Calculated properties

Compound  Symmetry  System  Functional  Result
Y<sub>3</sub>GeN<sub>2</sub>  P6<sub>3</sub>/mmc, no. 194  no spin  r²SCAN+rVV10  calculated density 5.81 g/cm3; E<sub>coh</sub> 6.03 eV per atom; density of states at the Fermi energy 0.167 per eV per atom
Na<sub>8</sub>Tl<sub>7</sub>Ni<sub>8</sub>InF<sub>48</sub> (0001) surface  P312, no. 149  -  r2SCAN  specific surface energy 0.3 J/m^2
HfCu<sub>2</sub>P<sub>2</sub> (10-11) surface  P-3m1, no. 164  -  r2SCAN  specific surface energy 0.7 J/m^2
delafossite copper scandium oxide  R-3m, no. 166  -  r2SCAN  magnetic moment 0.0 μB per atom